First-principles data

4H-SiC, O_i-Be_Si, 4H polytype, charge -2, Cs symmetry, local vibrational mode: the 3rd highest of 5, mostly of atoms other than the defect's O and Be, in a phonon gap by r²SCAN -> fraction of the mode's kinetic energy on a C atom 1.87 Å from the defect's Be atom (largest fraction among 3 such atoms) 0.22, 2nd highest kinetic energy distribution (KED) fraction among the 3 carbon atoms 1.87 Å from the defect's beryllium 0.21, squared amplitude of the normalised mass-weighted eigenvector on a C atom 1.87 Å from the defect Be, 3rd largest of 3 such values 0.10, proportion of the vibrational mode's kinetic energy localised on the oxygen of the defect 0.03, kinetic energy fraction of the mode localized on a C neighbor at 1.42 Å from the defect O 0.03, kinetic energy fraction of the mode localized on a Si neighbor at 1.82 Å from the defect O 0.03